DFT results

crystal & symmetry & functional & remark & average electron effective mass [m0] \\
\hline
As$_2$S$_2$Te & R3m & r²SCAN+rVV10 & - & 0.15 \\
CdZn$_4$Te$_5$ & P3m1 & AM05 & - & 0.08 \\
TiSiO4 & I-4 & r2SCAN meta-GGA & doubtful & 3.88 \\
Mg4PAsI2 & P2/m & HISS+SOC & doubtful & 0.27 \\
I$_4$ORbTa & C2, no. 5 & MVS & - & 1.51 \\
InAlB$_2$N$_4$ & Pm & DFT (PBEsol) & - & 0.37 \\
Be$_2$AsN$_3$ & Cmc2$_1$ & DFT-LDA & - & 0.53 \\
LiTaRuPb & F-43m & SCAN & - & 0.48 \\
GaAsO3 & R3m & HSE06 hybrid DFT & - & 0.36 \\
LaY$_5$Sc$_2$O$_{12}$ & P1 & DFT-LDA & - & 0.57 \\
BaCaMg$_4$Sb$_2$Bi$_2$ & Cm & mTASK & doubtful & 0.36 \\
HfSn$_3$S$_5$Se$_3$ & R3m & HSE06 hybrid DFT & - & 0.40 \\